1. NbAsO4 [Pna2_1, no. 33]: r2SCAN meta-GGA volume 13.4 Å³ per atom
2. Ca2Zn6Si3 [P-62m]: r2SCAN meta-GGA volume 18.0 Å³ per atom
3. Cu2AgZn2Ga2 [C2/m, no. 12]: r2SCAN meta-GGA volume 14.4 Å³ per atom
4. V12SnGe3 [Pmmm, no. 47]: r2SCAN meta-GGA volume 13.7 Å³ per atom
5. Ba2YCu2F11 [P3_2, no. 145]: r2SCAN+U volume 14.2 Å³ per atom
6. Sc2Co2Ni15 [R-3m, no. 166]: r2SCAN meta-GGA volume 11.8 Å³ per atom
7. K3Ac2NpS6 [C2/m, no. 12]: r2SCAN+rVV10 volume 29.5 Å³ per atom
8. Zr4Ni3Al16 [P4/mmm]: r2SCAN meta-GGA volume 16.2 Å³ per atom